Sr2Co(OH)6 in P21/c, monoclinic
functional: r²SCAN+U shifted to the HSE06 gap
lowest photon energy with direct absorption coefficient α_dir ≥ 1 μm⁻¹: 5.70 eV
calculated optical absorption onset relative to Eg: 0.96 eV
lowest photon energy with direct absorption coefficient α_dir ≥ 10 μm⁻¹: 6.19 eV
direct contribution to the absorption coefficient at 589 nm: 0.00 per μm
ideal solar conversion efficiency of a 0.5 micron thick PV cell without phonon-assisted absorption: 0.0 %

Cr5Pt3 in Cmmm, orthorhombic
functional: r2SCAN
DOS(EF): 0.51 per eV per atom

gallium antimonide (GaSb) in P42/mnm, tetragonal
functional: r²SCAN+rVV10
electron band mass: 0.19 m_0
experimental value: GaSb (F-43m): electron mass 0.0405 m_e (Gamma6 band edge)

Cu3Te2 in P21/m, monoclinic
functional: r2SCAN
mean Bader charge on copper atoms: 0.21 e
mean Bader charge on tellurium atoms: -0.31 e